{"formula": "O abstraction from HCHO* forming CH2* and O* on Rh(111) functionalized with 1.9 acac per nm²", "case": "1.57 nm² cell, acac: acetylacetonate", "xc": "optB88-vdW//rev-vdW-DF2", "remark": "the same calculation in rev-vdW-DF2 missed its lab check on clean surfaces' barriers; any barrier to entering the layer is left out", "transition-state energy relative to the gas-phase reactant [eV]": -0.07}
{"formula": "surface reaction Mo(C6H6)(CO)3* → Mo(cyclo[CCHCHCHCHCH])(CO)3* + H* on Mo(110) precovered to 9.1 × 10¹⁴ NH per cm²", "case": "1.75 nm² cell", "xc": "RPBE//rev-vdW-DF2", "remark": "the barrier may be too high, as the path starts above the reactants' lowest state; counts from the reactant's rearranged layer; the top may be too high, as its layer is in a higher form than the reactant's", "transition-state energy relative to the gas-phase reactant [eV]": 1.02}
{"formula": "decomposition of Si2H6* to SiH3SiH2* + H* over silicon-terminated tetragonal MoSi2(112) with preadsorbed chlorine (4.8 atoms/nm²)", "case": "1.24 nm² cell", "xc": "r2SCAN+rVV10//rev-vdW-DF2", "remark": "the same calculation in rev-vdW-DF2 missed its lab check on clean surfaces' barriers; the surface itself rearranges; the layer rearranges into a higher form than its reference, and a lower one may exist; any barrier to entering the layer is left out; only an estimate, as no saddle converged", "transition-state energy relative to the gas-phase reactant [eV]": -0.08}
{"formula": "adsorbed CH3CH2CH2CH3 → adsorbed CH3CH2CH2CH2 + adsorbed H on θ-CuAl2(101) with Al/Cu termination", "xc": "RPBE//rev-vdW-DF2", "transition-state energy relative to the gas-phase reactant [eV]": 2.08}
{"formula": "the reaction Ir(MeCp)(chd)* → Ir(chd)* + (MeCp)* on Ir(211) precovered with 7.7 NH per nm²", "case": "1.82 nm² cell, chd: 1,3-cyclohexadiene", "xc": "optB88-vdW//rev-vdW-DF2", "remark": "the same calculation in rev-vdW-DF2 missed its lab check on clean surfaces' barriers; the barrier may be far too high, as the path may not begin at the reactant's lowest pose", "transition-state energy relative to the gas-phase reactant [eV]": -1.03}
{"formula": "elementary step SiH(CH3)3* → Si(CH3)3* + H* on CH3-covered Ru(0001) with 5.9 preadsorbed CH3 per nm²", "case": "1.02 nm² cell", "xc": "RPBE//rev-vdW-DF2", "remark": "any barrier to entering the layer is left out", "transition-state energy relative to the gas-phase reactant [eV]": 1.16}
{"formula": "cleavage of RuF5* into RuF4* and F* on CsCl-structured RuSi(110) with Ru/Si termination and 6.2 preadsorbed Cl per nm²", "case": "0.97 nm² cell", "xc": "r2SCAN+rVV10//rev-vdW-DF2", "remark": "the same calculation in rev-vdW-DF2 missed its lab check on clean surfaces' barriers; the saddle has no imaginary mode on a rigid slab; the surface itself rearranges; the search may have missed a lower arrangement of the layer", "transition-state energy relative to the gas-phase reactant [eV]": -3.10, "change in apparent activation energy relative to the clean surface, both measured from the gas phase [eV]": 0.66}
{"formula": "the reaction Si2H6* → 2 SiH3* on Si-terminated C54-TiSi2(111) precovered with 10.3 CH3 per nm²", "case": "1.36 nm² cell", "xc": "optB88-vdW//rev-vdW-DF2", "remark": "the same calculation in rev-vdW-DF2 missed its lab check on clean surfaces' barriers; the layer has a lower arrangement that the search missed; the barrier may be too high, as the path starts above the reactants' lowest state; the surface itself rearranges; the program warned about an electronic state; counts from the reactant's rearranged layer; the top may be too high, as its layer is in a higher form than the reactant's; may include a further rebuilding of the surface; the barrier may be too low, as DFT didn't follow the whole path", "transition-state energy relative to the gas-phase reactant [eV]": 3.11}
{"formula": "RuH2(PF3)4(ads) → RuH2(PF3)3(ads) + PF3(ads) on the Al-terminated (100) surface of RuAl at a CH3CH(CH2)CH3 precoverage of 1.9 nm⁻²", "case": "1.61 nm² cell", "xc": "rev-vdW-DF2", "remark": "this method missed its lab check on clean surfaces' barriers; any barrier to entering the layer is left out; further bonds break past the saddle", "transition-state energy relative to the gas-phase reactant [eV]": -0.28}
{"formula": "SiH3Cl(ads) → SiH2Cl(ads) + H(ads) on Mo3Si(110) (Si termination, O precoverage 17.0 nm⁻²)", "case": "1.35 nm² cell", "xc": "RPBE//rev-vdW-DF2", "remark": "the layer has a lower arrangement that the search missed; the surface itself rearranges; counts from the reactant's rearranged layer; the top may be too high, as its layer is in a higher form than the reactant's; the search may have missed a lower arrangement of the layer; may include a further rebuilding of the surface; only an estimate, as no saddle converged", "transition-state energy relative to the gas-phase reactant [eV]": 4.89}